First-principles data

alpha-gallium nitride, Li<sub>i</sub>–Fe<sub>Ga</sub> center, charge +1, spin 5/2, about Cs symmetry, nucleus: Ga with 4 N at 1.94 to 1.95 Å, 3.19 Å from the atom with the most spin, mean of 2 alike, the higher in isotropic coupling's size of 2 such by HSE06 (remark: the isotropic part lacks core polarization) => ⁶⁹Ga principal hyperfine coupling constant (smallest in magnitude) 4.84 MHz, middle principal value of A(⁶⁹Ga) by magnitude 5.63 MHz, gallium-69 hyperfine parameter along the principal axis of strongest coupling 8.16 MHz